Calculated properties

Task: estimate the r²SCAN result for Sr2SnBi2 (Immm).
Answer: formation energy -0.8 eV/atom

Q: What does r²SCAN give for Zr3TiNb2Ge4 (Amm2) (+4.5% shear strain between [001] and [010])?
A: The N(E) within ~0.2 eV of EF is 0.452 states/eV per atom, the energy difference ΔE with respect to the unstrained lattice is 11.08 meV/atom and the tangential stress is 4.316 GPa.

Q: What does rVV10 give for CaInI3 (P21/m)?
A: The formation energy is -1.5 eV/atom.

Task: estimate the PBEsol+SOC result for UPdSb2 (P4/nmm) (+1% biaxial strain in the (001) plane).
Answer: net spin moment 0.0 μB/atom